{"compound": "Al2LaO6Y", "space_group": "P21/m", "method": "DFT (r2SCAN)", "net magnetic moment μ [μB per atom]": 0.0}
{"compound": "Pt4Si7", "space_group": "P63/mmc", "method": "DFT (r2SCAN)", "volume per atom [Å^3/atom]": 16}
{"compound": "Ac3Bi2", "space_group": "R-3m", "method": "optB86b-vdW", "crystal density [g/cm³]": 8.44, "decomposition energy ΔE_d (compound minus competing phases) [meV per atom]": 185, "D(E_F) [per eV per atom]": 0.54}
{"compound": "Ba4IrO6", "space_group": "R-3c", "method": "r²SCAN+rVV10", "ΔH_f [eV per atom]": -2.5}
{"compound": "Fe4P2Th", "space_group": "P42/mnm", "method": "DFT (r2SCAN)", "net magnetic moment μ [μB per atom]": 1.4}
{"compound": "ReAlSi", "space_group": "I4mm", "method": "hybrid DFT (HSE06)", "calculated smallest valence-to-conduction band separation at the same k-point [eV]": 1.40, "calculated E_gap with SO coupling [eV]": 0.63}
{"compound": "Cu4Li6MgS20Si5Zn4 (121)", "space_group": "I-4", "method": "DFT (r2SCAN)", "remark": "may be polar", "specific surface energy [J/m²]": 0.6}
{"compound": "Cd9Hg9S16Te4Zn2", "space_group": "P2", "method": "r²SCAN+rVV10", "volume per atom [Å^3/atom]": 26}
{"compound": "Cu3O", "space_group": "P-31m", "method": "SCAN", "net magnetic moment μ [μB per atom]": 0.0}
{"compound": "LaBr2", "space_group": "P-3m1", "system": "(0001) surface", "method": "r²SCAN+D4", "work function Φ [eV]": 3.9}
{"compound": "Cu2HgIn2S5", "space_group": "Cm", "method": "r²SCANh", "net magnetic moment μ [μB per atom]": 0.0}
{"compound": "Be5Cu4HfLi6S20Sn4", "space_group": "I-4", "method": "r²SCANh", "crystal density [g/cm³]": 3.57, "decomposition energy ΔE_d (compound minus competing phases) [meV per atom]": 34}